Simulation summary

Compound	Space group	System	Method	Remark	Impurity–vacancy binding energy (positive if attractive) [eV]
Ti	P6_3/mmc	iron diffusion by exchange with a vacancy, substitutional on the Ti site, paired with V_Ti	RPBE on r2SCAN geometries	not checked against measurements	0.07
HfC	Fm-3m	lithium diffusion by exchange with a vacancy, substitutional on the Hf site, paired with V_Hf	PBEsol on r2SCAN geometries	not checked against measurements	3.08